Calculated properties

Compound & Case & Method & Remark & ¹⁷O C_Q [MHz] \\
\hline
amorphous InGaZnO4 of low density (5.53 g/cm³) & O atom (bonded to 1 In, 1 Ga and 1 Zn; 3.11 Å from the defect) at an O vacancy holding one H (charge -1; as H on metal; the missing O was bonded to 1 In, 1 Ga and 2 Zn; nearest metals Ga at 1.9 Å, Zn at 2.0 Å, In at 2.2 Å, Zn at 2.7 Å and Ga at 3.5 Å) & HSE06 on r²SCAN geometries & such values missed their lab check; a learned potential made the glass; it may ionize in a larger cell; metals trap two of the electrons, and in HSE06 such forms are almost never as stable as charge +1 & 5.39 \\